First-principles data

At the GW (G0W0 from PBE) level, NbS2Cl2 (space group C2/m) (uniaxially strained by -2.4% along [100]) shows a computed Eg (direct) of 2.555 eV.